r2SCAN meta-GGA gives Mg5AgZn2 [I4/mcm, No. 140] a plasma frequency of 5.29 eV, a rms Fermi velocity of 8.69 ×10⁵ m/s, a resistivity times mean free path of 16.1 ×10⁻¹⁶ Ω m², a lowest plasma frequency of 5.19 eV, a highest plasma frequency of 5.49 eV and a resistivity times mean free path along best axis of 15.4 ×10⁻¹⁶ Ω m².